Computed values

We ran r²SCAN+rVV10 shifted to the HSE06 gap on YInSe3 in R3m and found that its n⊥c (λ = 589 nm) is 2.78 and its real part of the refractive index for E ∥ c at 589 nm is 2.98.

When frolovite (Ca[B(OH)4]2) is calculated with r²SCAN+rVV10 shifted to the HSE06 gap, the refractive index at 589 nm for light polarized at 5° to a is 1.57, the refractive index (589 nm, 43° from c) is 1.58 and the refractive index at 589 nm in a direction 28° from the b axis is 1.60.